First-principles data

1T-PtSe2, Sn_Pt, 1/9 substitution; r2SCAN+D3(BJ); density of states within about 0.4 eV of the Fermi energy 0.106 states/eV per atom
titanium niobium tungsten nitride (TiNbWN3) in P3m1, trigonal, neutral Ti_W, 24 atoms/cell; LDA; density of states within about 0.4 eV of the Fermi energy 0.335 states/eV per atom
zirconium titanium nitride (Zr3Ti5N8) in F222, orthorhombic, C_N (site 2 of 5), 1/16 substitution; r²SCAN; density of states within about 0.4 eV of the Fermi energy 0.408 states/eV per atom
C3Hf5N3Zr in P3m1, trigonal, neutral V_Hf (site 1 of 5), 36 atoms/cell; EV93; density of states within about 0.4 eV of the Fermi energy 0.195 states/eV per atom
AlGa7N6P2 in P3m1, trigonal, neutral Al_i, 48 atoms/cell; optB88-vdW; density of states within about 0.4 eV of the Fermi energy 0.071 states/eV per atom
titanium nickel silicide (TiNi3Si8) in C2/m, monoclinic, Sb_Si (site 2 of 4), 1/24 substitution; GGA-PBEsol; density of states within about 0.4 eV of the Fermi energy 0.422 states/eV per atom
titanium germanide (Ti10Ge7) in P-31m, trigonal, Mn_Ti (site 2 of 3), 1/20 substitution; HSE; density of states within about 0.4 eV of the Fermi energy 0.437 states/eV per atom; degree of spin polarisation around EF 2.34 %; net spin magnetic moment per cell 2.018 Bohr magnetons; maximum atom-resolved spin moment 3.973 Bohr magnetons
auricupride (AuCu3), Ni_Cu, 1/24 substitution; r²SCAN; density of states within about 0.4 eV of the Fermi energy 0.305 states/eV per atom
titanium gallium nitride (Ti4GaN2) in Cmcm, orthorhombic; LDA; density of states within about 0.4 eV of the Fermi energy 0.486 states/eV per atom
A15 AlV3, In_Al, 1/8 substitution; GGA-PBEsol; density of states within about 0.4 eV of the Fermi energy 1.440 states/eV per atom
tin germanide (Sn3Ge5) in Cm, monoclinic, neutral V_Ge (site 4 of 5), 32 atoms/cell; r²SCAN; density of states within about 0.4 eV of the Fermi energy 0.186 states/eV per atom
tantalum tungsten molybdenum selenide (Ta2WMoSe8) in P3m1, trigonal, I_Se (site 1 of 8), 1/24 substitution; HISS; density of states within about 0.4 eV of the Fermi energy 0.271 states/eV per atom